{"formula": "Ca0.5Pb0.5TiO3/NaSbO3 heterostructure, pseudomorphic on LaAlO3(001)", "xc": "a dielectric-dependent hybrid + spin-orbit coupling", "barrier height for holes going from Ca0.5Pb0.5TiO3 to NaSbO3 [eV]": 2.69, "computed Eg(Ca0.5Pb0.5TiO3) [eV]": 2.05, "computed Eg(NaSbO3) [eV]": 4.08}
{"formula": "Ba0.5Pb0.5TiO3/KNbO3 heterostructure, pseudomorphic on Ba0.5Pb0.5TiO3(001)", "xc": "a dielectric-dependent hybrid + spin-orbit coupling", "barrier height for holes going from Ba0.5Pb0.5TiO3 to KNbO3 [eV]": 0.760, "computed Eg(Ba0.5Pb0.5TiO3) [eV]": 2.55, "computed Eg(KNbO3) [eV]": 2.93}
{"formula": "Al0.125Ga0.875As0.375Sb0.625/Si0.0625Ge0.875Sn0.0625 heterostructure, pseudomorphic on ZnS0.4Te0.6(110)", "xc": "HSE06 + spin-orbit coupling", "barrier height for holes going from Al0.125Ga0.875As0.375Sb0.625 to Si0.0625Ge0.875Sn0.0625 [eV]": -0.143, "computed Eg(Al0.125Ga0.875As0.375Sb0.625) [eV]": 0.822}
{"formula": "AgTaO3/NaSbO3 heterostructure, pseudomorphic on LaAl0.75Ga0.25O3(001)", "xc": "a dielectric-dependent hybrid + spin-orbit coupling", "barrier height for holes going from AgTaO3 to NaSbO3 [eV]": 1.87, "computed Eg(AgTaO3) [eV]": 2.93, "computed Eg(NaSbO3) [eV]": 3.94}
{"formula": "β-Ga2O3/β-Al1.5In0.5O3 on β-Al0.5In0.5GaO3(010)", "xc": "a dielectric-dependent hybrid + spin-orbit coupling", "remark": "this method failed a lab check: barrier for holes", "barrier height for holes going from β-Ga2O3 to β-Al1.5In0.5O3 [eV]": 0.278}
{"formula": "PbTiO3/CaSn0.75Ge0.25O3 heterostructure, pseudomorphic on CaTiO3(001)", "xc": "a dielectric-dependent hybrid + spin-orbit coupling", "barrier height for holes going from PbTiO3 to CaSn0.75Ge0.25O3 [eV]": 2.12, "computed Eg(PbTiO3) [eV]": 2.16, "computed Eg(CaSn0.75Ge0.25O3) [eV]": 5.07}
{"formula": "β-Al0.25Ga1.75O3/β-Al1.5In0.5O3 heterostructure, pseudomorphic on β-Al0.5Ga1.5O3(001)", "xc": "a dielectric-dependent hybrid + spin-orbit coupling", "remark": "this method failed a lab check: barrier for holes", "barrier height for holes going from β-Al0.25Ga1.75O3 to β-Al1.5In0.5O3 [eV]": 0.245}
{"formula": "Al0.125Ga0.875N/In0.25Ga0.75N heterostructure, pseudomorphic on In0.125Ga0.875N(0001)", "xc": "HSE06 + spin-orbit coupling", "remark": "this method failed a lab check: barrier for holes", "barrier height for holes going from Al0.125Ga0.875N to In0.25Ga0.75N [eV]": -0.239}
{"formula": "In0.125Al0.75Ga0.125N/AlN heterostructure, pseudomorphic on GaN(0001)", "xc": "HSE06 + spin-orbit coupling", "remark": "this method failed a lab check: barrier for holes", "barrier height for holes going from In0.125Al0.75Ga0.125N to AlN [eV]": 0.0966}
{"formula": "Al0.25Ga0.75N/In0.25Ga0.75N heterostructure, pseudomorphic on GaN(10−10)", "xc": "HSE06 + spin-orbit coupling", "remark": "this method failed a lab check: barrier for holes", "barrier height for holes going from Al0.25Ga0.75N to In0.25Ga0.75N [eV]": -0.367}
{"formula": "β-Al0.75In0.25GaO3/β-AlGaO3 heterostructure, pseudomorphic on β-AlGaO3(−201)", "xc": "a dielectric-dependent hybrid + spin-orbit coupling", "remark": "this method failed a lab check: barrier for holes", "barrier height for holes going from β-Al0.75In0.25GaO3 to β-AlGaO3 [eV]": 0.315}
{"formula": "YInO3/KTa0.5Nb0.5O3 heterostructure, pseudomorphic on YInO3(001)", "xc": "a dielectric-dependent hybrid + spin-orbit coupling", "barrier height for holes going from YInO3 to KTa0.5Nb0.5O3 [eV]": 0.0243, "computed Eg(YInO3) [eV]": 4.80, "computed Eg(KTa0.5Nb0.5O3) [eV]": 3.25}